First-principles data

At the r²SCAN level, NbCo5 in F-43m shows a dNN(Co–Co) of 2.32 Å and a NN Nb–Co separation of 2.74 Å.

According to r2SCAN+rVV10, the 121Sb Mössbauer parameters of monoclinic Ba2Ca3Sb4 in P21/c has a mean IS (vs. InSb) of 0.89 mm/s.

According to r²SCAN, cubic Mg6CrS8 in Fm-3m has an electric field gradient Vzz at Mg of -0.12 ×10²¹ V/m², a Mg-site field-gradient asymmetry parameter of 0.12, a Mg quadrupolar coupling constant CQ (absolute value) of 0.577 MHz, a Mg NQR frequency ν_NQR (highest line) of 0.173 MHz and an electric field gradient Vzz at Cr of 0.00 ×10²¹ V/m².

At the r²SCAN level, Y5ScAu6 in Immm shows a maximum ρλ over the transport axes of 14.7 ×10⁻¹⁶ Ω m².

At the r2SCAN+rVV10 level, monoclinic Ba3GeN in C2/m shows a C11 of 57.7 GPa, a C12 of 18.7 GPa, a C13 of 14.8 GPa, a C22 of 47.1 GPa, a C23 of 16.1 GPa and a C33 of 56.0 GPa.

According to r²SCAN, orthorhombic Mn5Co6Ge in Immm has a magnetic moment of 1.75 μB per atom.

At the r²SCAN level, monoclinic ordered Y3PTe0.5Se1.5 in C2/m shows a C46 of -10.3 GPa.

According to r²SCAN, hexagonal Mg14ZnBi in P-6m2 has a volume-normalized absorption cross section of a small nanosphere in water (400–700 nm) of 6.0 μm²/μm³ and a volume-normalized absorption cross section of a small nanosphere in water (700–1350 nm) of 1.6 μm²/μm³.

At the r²SCAN level, orthorhombic Ba5PdAu2N in Cmc21 shows a Ba 5p electron count per atom (filled states) of 6.0, a DOS-weighted average of E − EF over occupied Ba 5p states of -13.99 eV, a Pd 4d electron count per atom (filled states) of 9.7, a DOS-weighted average of E − EF over occupied Pd 4d states of -2.79 eV, an Au 5d electron count per atom (filled states) of 9.9 and a DOS-weighted average of E − EF over occupied Au 5d states of -4.58 eV.

According to r2SCAN+rVV10, LiPb2BrCl4 in C2/m has an electric field gradient Vzz at Br of -21.2 ×10²¹ V/m², a Br-site field-gradient asymmetry parameter of 0.28, a Br quadrupolar coupling constant CQ (absolute value) of 158 MHz and a Br NQR frequency ν_NQR (highest line) of 80.1 MHz.

According to r2SCAN+rVV10, monoclinic NaTcBr5 in C2/c has a hole effective mass along [10−1] of 0.91 m_0, an effective hole mass parallel to b of 1.2 m_0 and a hole eff. mass (8° from [101]) of 8.1 m_0.

At the r²SCAN level, ZnGa2TeS3 in P1 shows a C24 of -7.8 GPa, a C25 of 0.1 GPa, a C26 of 3.9 GPa, a C34 of -7.2 GPa, a C35 of -6.6 GPa and a C36 of -0.4 GPa.

At the r²SCAN level, rhombohedral SnP3 in R-3m shows a maximum ρλ over the transport axes of 34.0 ×10⁻¹⁶ Ω m².

According to r2SCAN+U, triclinic Li2AgNiF6 in P1 has an Ag 4d electron count per atom (filled states) of 9.3, an occupied Ag 4d band centre relative to the VBM of -2.53 eV, a Ni 3d electron count per atom (filled states) of 8.1, an occupied Ni 3d band centre relative to the VBM of -2.10 eV, a F 2p electron count per atom (filled states) of 5.7 and an occupied F 2p band centre relative to the VBM of -3.37 eV.

According to r2SCAN+rVV10 shifted to the HSE06 gap, monoclinic Ga2GeCl8 in C2/m has a refractive index for 589 nm light polarised parallel to the b-axis of 1.84, a principal refractive index at 589 nm (axis inclined 22° to c) of 1.92 and an index of refraction at 16° to the a-axis for a wavelength of 589 nm of 1.94.

According to r2SCAN+U, monoclinic LaZnFeTiO6 in Pc has a Ti quadrupolar coupling constant CQ (absolute value) of 29.0 MHz and a Ti NQR frequency ν_NQR (highest line) of 5.89 MHz.